Calculations on Cu4Al4TeS7 (#6) with SCAN yield a calculated density of 3.80 g/cm³.

With r2SCAN+rVV10, we obtain for CoNi23Ga12Sb12 (#12) (remark: the magnetic order is undecided) a maximum atomic magnetic moment μ_max of 0.62 μB, a spontaneous magnetization of 0.01 T, a modulus of the electron spin polarization P(EF) of 2 % and a FM stabilisation energy against the most favourable competing order of 0.0 meV per magnetic atom.

With rev-vdW-DF2, we obtain for K2La2Se3 (R-3m) a formation energy of -1.62 eV/atom.

With DFT-r2SCAN, we obtain for RuIr4Pd2Hg2CdGa6 (#25) a net magnetic moment μ of 0.00 μ_B/atom.

With r2SCAN+rVV10, we obtain for Ac2CoSi (#194) a calculated density of 7.50 g/cm³ and an atomization energy per atom of 4.70 eV/atom.

With r2SCAN+rVV10, we obtain for Rb2MgSb4O12 (#148) a calculated E_gap of 3.18 eV.

With r2SCAN+D4, we obtain for Lu6Y4Te15 (C2/m) a formation energy of -1.57 eV/atom.

Calculations on Li2CaTiO4 (#152) with DFT-HSE06 yield a calculated E_gap of 6.15 eV.

With DFT-r2SCAN, we obtain for CaY4W2O12 (C2/m) a G-modulus of 66 GPa and a tensile modulus of 171 GPa.

With DFT-r2SCAN, we obtain for CaAl3 (P63/mmc) a calculated density of 2.39 g/cm³, a ΔE vs. competing phases of 73 meV/atom, an atomization energy per atom of 3.41 eV/atom and a N(EF) of 0.50 per eV per atom.

Calculations on the (100) Ag2ZnSnS4 surface (#82) with the study of adsorption in HSE06 (starting from r2SCAN+rVV10's structures) yield a hybrid-DFT (HSE06) adsorption energy for *O of 1.95 eV, a hybrid-DFT (HSE06) adsorption energy for *S of 0.16 eV and a difference in adsorption energies (O minus S) at the HSE06 level of 1.79 eV.

Calculations on WReSi4 (#65) with DFT-r2SCAN yield a G-modulus of 173 GPa and a tensile modulus of 418 GPa.